{"compound": "a single Co adatom on Cu(111) with Zn in a quarter of its top layer", "method": "RPBE", "remark": "not checked against measurements; the added element's arrangement is assumed", "hopping barrier along the easiest diffusion direction [eV]": 0.208}
{"compound": "Fe/Ir(111) (single adatom)", "method": "GGA-PBEsol", "remark": "the same calculation in r2SCAN+rVV10 missed its lab check on barriers", "hopping barrier along the easiest diffusion direction [eV]": 0.279}
{"compound": "isolated iridium adatom on the (111) surface of aluminum subjected to 1.5% tensile biaxial strain", "method": "RPBE", "remark": "not checked against measurements; the adatom is metastable, as it's lower once it enters or rearranges the surface; it's partly embedded in the top layer", "hopping barrier along the easiest diffusion direction [eV]": 0.292}
{"compound": "Cr/Ag(111) (single adatom)", "method": "r2SCAN+rVV10", "remark": "this method missed its lab check on barriers", "hopping barrier along the easiest diffusion direction [eV]": 0.042}